Computed values

r2SCAN predicts that one Cl atom captured by the N monovacancy in MoN in Pnma, no. 62 (Cl next to 6 Mo and 7 N) has a lowest of the three local vibrational mode energies of Cl (host atoms fixed) of 43 meV, an energy quantum of the second-highest of the three localised chlorine vibrations with the host held fixed of 49 meV and a highest vibrational mode energy ħω of Cl (host atoms fixed) of 50 meV.
r2SCAN predicts that one Cl atom captured by the Nb monovacancy in NbN in P-6m2, no. 187 (Cl next to 6 N and 8 Nb) has a lowest of the three local vibrational mode energies of Cl (host atoms fixed) of 27 meV, an energy quantum of the second-highest of the three localised chlorine vibrations with the host held fixed of 27 meV and a highest vibrational mode energy ħω of Cl (host atoms fixed) of 40 meV.
r2SCAN predicts that one Cl atom captured by the Nb monovacancy in NbC in Fm-3m, no. 225 (Cl next to 5 Nb and 9 C, host C displaced off the lattice sites) has a lowest of the three local vibrational mode energies of Cl (host atoms fixed) of 28 meV, an energy quantum of the second-highest of the three localised chlorine vibrations with the host held fixed of 41 meV and a highest vibrational mode energy ħω of Cl (host atoms fixed) of 42 meV.